First-principles data

compound  symmetry  system  method  remark  result
Ba2B4Se13  P21/c  B vacancy, site 4e at 0.48 0.73 0.4  HSE06  further charges may be stable  ε(+1/0) − E_v 0.69 eV; E_c − ε(+1/0) 1.55 eV; ε(0/-1) − E_v 1.04 eV; E_c − ε(0/-1) 1.21 eV; ε(-1/-2) − E_v 1.83 eV; E_c − ε(-1/-2) 0.42 eV
C-type Y₂O₃  -  carbon substituting for oxygen  HSE06  further charges may be stable  ε(0/-1) − E_v 3.44 eV; E_c − ε(0/-1) 2.21 eV; ε(-1/-2) − E_v 4.17 eV; E_c − ε(-1/-2) 1.48 eV
CdIn₄As₄Se  No. 160  tin substituting for indium, site at 0 0 0.4, multiplicity 3, Wyckoff letter a  r²SCAN+rVV10 with HSE06 band edges  Its formation energy is below zero at every Fermi level, so either the crystal takes up this defect in bulk, or a competing phase that would limit it isn't listed  ε(+1/0) − E_v 0.43 eV; E_c − ε(+1/0) 0.01 eV
RbDyO₂  No. 166  dysprosium on the rubidium site  r²SCAN with HSE06 band edges  further charges may be stable; 4f levels left out  ε(+2/+1) − E_v 4.33 eV; E_c − ε(+2/+1) 0.75 eV
Zn₃TeS₂  No. 9  nitrogen substituting for sulfur, site at 0.4 0.26 0.64, multiplicity 4, Wyckoff letter a  HSE06  -  ε(0/-1) − E_v 0.07 eV; E_c − ε(0/-1) 2.50 eV
baddeleyite-type HfO₂  -  magnesium substituting for hafnium next to titanium substituting for hafnium  HSE06  -  ε(0/-2) − E_v 1.38 eV; E_c − ε(0/-2) 4.31 eV; ε(-2/-3) − E_v 4.36 eV; E_c − ε(-2/-3) 1.33 eV
2H-WS₂  -  chlorine substituting for sulfur  HSE06  at or just beyond a band edge in HSE06  ε(0/-1) − E_v 1.56 eV; E_c − ε(0/-1) -0.05 eV
stannite CuZn2InS4  I-42m  Zn on Cu's site  r²SCAN with HSE06 band edges  -  ε(+1/0) − E_v 2.02 eV; E_c − ε(+1/0) 0.03 eV
rock-salt RbH  Fm-3m  Cd on Rb's site  r²SCAN+rVV10 with HSE06 band edges  -  ε(+1/-1) − E_v 2.77 eV; E_c − ε(+1/-1) 1.13 eV
ordered ZnTe₀.₅Se₀.₅  No. 8  fluorine substituting for tellurium, site at 0.43 0 0.8, multiplicity 2, Wyckoff letter a  HSE06  -  ε(+1/-1) − E_v 1.53 eV; E_c − ε(+1/-1) 0.57 eV
c-Zr₃N₄  -  phosphorus substituting for nitrogen  DD-RSH-CAM  -  ε(+2/0) − E_v 0.55 eV; E_c − ε(+2/0) 0.89 eV
Sr₃CaHf₄O₁₂  No. 6  nitrogen substituting for oxygen, 2c site (0.71, 0.29, 0.69)  HSE06  further charges may be stable  ε(+3/+2) − E_v 1.40 eV; E_c − ε(+3/+2) 4.50 eV; ε(+2/0) − E_v 1.83 eV; E_c − ε(+2/0) 4.07 eV; ε(0/-1) − E_v 2.27 eV; E_c − ε(0/-1) 3.63 eV
Mg3Sb2  P-3m1  O on Sb's site  HSE06  -  ε(+1/0) − E_v 0.62 eV; E_c − ε(+1/0) 0.00 eV
SrGeO₃  No. 2  carbon substituting for oxygen, crystallographic site 2i, (x, y, z) = (0.31, 0.63, 0.67)  r²SCAN with HSE06 band edges  further charges may be stable  ε(-1/-2) − E_v 3.71 eV; E_c − ε(-1/-2) 1.53 eV
RbCdCl3  Pnma  S on Cl's site, site 4c at 0.47 0.25 0.1  r²SCAN+rVV10 with HSE06 band edges  -  ε(+3/+1) − E_v 0.67 eV; E_c − ε(+3/+1) 4.45 eV; ε(+1/0) − E_v 1.60 eV; E_c − ε(+1/0) 3.52 eV; ε(0/-1) − E_v 1.99 eV; E_c − ε(0/-1) 3.13 eV
Ca₂Ta₂O₇  No. 12  titanium substituting for tantalum  r²SCAN with HSE06 band edges  further charges may be stable  ε(+1/0) − E_v 1.20 eV; E_c − ε(+1/0) 5.05 eV; ε(0/-1) − E_v 1.29 eV; E_c − ε(0/-1) 4.95 eV